SevenNet-l3i5+D3(BJ) (machine-learned potential) gives RbAlHf₂S₅O (Amm2, #38) (remark: doubtful: the cell and its end members may not have kept one structure) an E_mix (ref. RbAlHf₂O₆ and RbAlHf₂S₆, both P4/mmm) of -26.19 meV per atom.